First-principles data

surface reaction CH3C(O)CCHC(CCH)CH(C)CH2_ads → CH2CH(C)C(CCH)CHC_ads + CH3CO_ads over Ru(10-15) | harmonic transition-state theory on optB88-vdW//rev-vdW-DF2 (remark: the same calculation in rev-vdW-DF2 missed its lab check on barriers) | log10 of the forward rate coefficient in s⁻¹ at 200 °C: 6.1 | log10 of the forward rate coefficient in s⁻¹ at 300 °C: 7.3 | log10 of the forward rate coefficient in s⁻¹ at 400 °C: 8.2 | log10 of the reverse rate constant in s⁻¹ at 300 °C, per site at unit coverages: 8.1
the reaction SiHCl3* → SiCl3* + H* on Mo(321) | harmonic transition-state theory on optB88-vdW//rev-vdW-DF2 (remark: the same calculation in rev-vdW-DF2 missed its lab check on barriers; the path may rise further; it probably has a faster way to split; only an estimate, as no saddle converged; further bonds break past the saddle) | log10 of the forward rate coefficient in s⁻¹ at 200 °C: 10.5 | log10 of the forward rate coefficient in s⁻¹ at 300 °C: 10.7 | log10 of the forward rate coefficient in s⁻¹ at 400 °C: 10.9 | log10 of the reverse rate constant in s⁻¹ at 300 °C, per site at unit coverages: -0.8 | log10 of the fraction of gas-phase collisions with the surface that lead to reaction at 300 °C: 0.0